Calculated properties

SiSbSe₃ (R-3, rhombohedral), isolated sheet, 1 layer thick by HSE06+D3 → average nearest-neighbor distance ⟨d_NN⟩ 2.404 Å, height difference Δz between the highest and lowest atoms 3.660 Å, lattice parameter a 6.673 Å
(11-20)-oriented Pb₄CdSTe₄ surface (R-3m, rhombohedral), 8.8 Å slab by HSE06 → average nearest-neighbor distance ⟨d_NN⟩ 2.892 Å, z_max − z_min of the slab's atomic positions 7.659 Å, smallest interatomic separation 2.712 Å
(010)-oriented CdZn₃Se₂Te₂ surface (Cm, monoclinic), 8.4 Å slab by HSE06 → average nearest-neighbor distance ⟨d_NN⟩ 2.495 Å, z_max − z_min of the slab's atomic positions 7.175 Å, smallest interatomic separation 2.382 Å
W5Ag2 (C2/m), (110) surface, 13.1 Å film by r2SCAN → average nearest-neighbor distance ⟨d_NN⟩ 2.614 Å, z_max − z_min of the slab's atomic positions 11.92 Å, smallest interatomic separation 2.458 Å